First-principles data

Formula & Space group & System & Theory & Remark & Result & expt. \\
\hline
rhombohedral BGaZr$_{2}$ & #166 & - & MS0 & - & average DOS within approximately ±0.2 eV of the Fermi level 0.441 states/eV per atom; mean Fermi velocity ⟨v$_{F}$⟩ 4.941 10⁵ m/s & - \\
monoclinic NbW$_{5}$ & #12 & - & HSE & - & average DOS within approximately ±0.2 eV of the Fermi level 0.296 states/eV per atom & - \\
tetragonal NiPt$_{2}$Ta & #119 & - & r²SCAN & - & average DOS within approximately ±0.2 eV of the Fermi level 0.357 states/eV per atom; mean Fermi velocity ⟨v$_{F}$⟩ 5.065 10⁵ m/s; VRH shear modulus G 104.3 GPa; VRH Young's modulus 277.4 GPa; energy relative to the Pmmn phase 65.25 meV/atom; Poisson's ratio ν$_{H}$ in the Hill approximation 0.329 & - \\
VPt2S6 & P-3m1 & - & PBEsol+SOC & - & average DOS within approximately ±0.2 eV of the Fermi level 0.270 states/eV per atom; maximum spin magnetic moment on a single atom 1.179 μ_B; magnitude of the largest atomic orbital magnetic moment 0.021 μ_B & - \\
rhombohedral manganese ditelluride (MnTe$_{2}$) & #166 & -2.4% biaxial strain in the (0001) plane, other dimensions held & r2SCAN+rVV10 & - & average DOS within approximately ±0.2 eV of the Fermi level 0.404 states/eV per atom; spin polarization near the Fermi level 64.71 %; maximum spin magnetic moment on a single atom 3.605 μ_B; total energy per atom referenced to zero strain 9.881 meV/atom; average in-plane normal stress (+ tensile, − compressive) -2.512 GPa & unstrained MnTe2 (cubic, Pa-3): ordered moment = 5 μB (for Mn, 4.2 K) \\
monoclinic Ag$_{3}$Al$_{5}$IrRu & #8 & on the lattice of RuIrCu3Al5 & vdW-DF-C09 & - & average DOS within approximately ±0.2 eV of the Fermi level 0.290 states/eV per atom & - \\
trigonal GeLuO$_{6}$Te & #149 & on the lattice of LaGeTeO6 & SOGGA11 & doubtful: the average over energy may be far from the value at the Fermi level itself, and can even change the other way & average DOS within approximately ±0.2 eV of the Fermi level 0.532 states/eV per atom & - \\
TaNbPd6 & P-6m2 & +2% biaxial strain in the (11-20) plane, other dimensions held & HSEsol+SOC & - & average DOS within approximately ±0.2 eV of the Fermi level 0.393 states/eV per atom & - \\
tetragonal CoFe$_{3}$Pd$_{4}$ & #123 & - & r²SCAN & - & average DOS within approximately ±0.2 eV of the Fermi level 0.625 states/eV per atom; spin polarization near the Fermi level -58.02 %; maximum spin magnetic moment on a single atom 3.153 μ_B & - \\
monoclinic C$_{4}$TaW$_{2}$Zr & #12 & at 3 GPa & M11-L & - & average DOS within approximately ±0.2 eV of the Fermi level 0.226 states/eV per atom & - \\
MnB4 & Immm & +2.4% biaxial strain in the (100) plane & r²SCAN & - & average DOS within approximately ±0.2 eV of the Fermi level 0.104 states/eV per atom; spin polarization near the Fermi level -16.14 %; maximum spin magnetic moment on a single atom 0.739 μ_B; total energy per atom referenced to zero strain 19.52 meV/atom; average in-plane normal stress (+ tensile, − compressive) 17.39 GPa & - \\
tetragonal Co$_{2}$Pd$_{2}$Pt & #107 & - & HSE & - & average DOS within approximately ±0.2 eV of the Fermi level 0.421 states/eV per atom; spin polarization near the Fermi level -40.49 %; maximum spin magnetic moment on a single atom 2.224 μ_B & - \\
monoclinic N$_{2}$Ra & #15 & -0.75% biaxial strain in the (010) plane & r²SCAN & - & average DOS within approximately ±0.2 eV of the Fermi level 0.581 states/eV per atom; total energy per atom referenced to zero strain 0.728 meV/atom; average in-plane normal stress (+ tensile, − compressive) -0.581 GPa & - \\
trigonal CNb$_{6}$ & #162 & on the lattice of Zr6C & HSEsol & - & average DOS within approximately ±0.2 eV of the Fermi level 0.905 states/eV per atom & - \\
monoclinic C$_{5}$MoNb$_{3}$V & #8 & - & MS0 & - & average DOS within approximately ±0.2 eV of the Fermi level 0.436 states/eV per atom & - \\
hexagonal Ge$_{3}$La & #194 & - & r²SCAN & doubtful & average DOS within approximately ±0.2 eV of the Fermi level 0.321 states/eV per atom & - \\